First-principles data

Ir2Al8Ge [C2/m, no. 12]
functional: r²SCAN
lattice parameter along the a axis: 6.928 Å
b-axis length: 14.25 Å
c-axis lattice parameter: 4.702 Å
crystal density: 6.543 g/cm^3
average nearest-neighbor distance ⟨d_NN⟩: 2.534 Å
angle between the a and c axes of the conventional cell: 132.6 °

MgCd2Cl6 [C2/m, no. 12]
functional: HSE06+D3
average spacing between neighboring layers: 5.971 Å

ZrTa2Ge6 [C222, no. 21]
functional: r²SCAN
mean interatomic distance between tantalum and its 10 nearest neighbouring atoms: 2.818 Å

IrRh2Zn [I-4m2, no. 119]
functional: PET-OMAD-S (machine-learned potential)
remark: without LO-TO splitting
highest-frequency Γ mode without LO–TO splitting: 237 cm-1

Mo3RuCo2Si3 [P3m1, no. 156]
functional: PBEsol
lowest zone-center optical phonon frequency (negative if imaginary): -66.05 cm-1

CaPdZnGa (11-20) [R3m, no. 160], 4.3 Å film
functional: SevenNet-0 (machine-learned potential)
surface energy per unit area: 0.81 J/m^2

Hf5Rh4Cu [P4/mmm, no. 123]
functional: HSE06
remark: doubtful: it includes the strain energy of another functional's geometry
E_form: -0.81 eV atom⁻¹

Sc4ZrN4 [I4/m]
functional: PBEsol
lowest zone-center optical phonon frequency (negative if imaginary): 196.2 cm-1